Q: What does PBE0@PBE give for PbSiC2 (R3m)?
A: The calculated bandgap energy is 1.96 eV.

Experimentally, unstrained SiO2 (amorphous) has a band gap of 8.9 eV (approximate).
Task: estimate the HSE06@PBE result for SiO2 (Fd-3m, #227) (+3.6% [001] uniaxial strain).
Answer: calculated bandgap energy 7.13 eV

Q: What does GW (G0W0@PBE) give for LaTiBiO6 (P312, #149)?
A: The calculated bandgap energy is 2.85 eV.

Task: estimate the PBEsol result for PbSi2Ge3 (I-4m2, #119) (in the SnSi2Ge3 lattice).
Answer: calculated bandgap energy 0.00 eV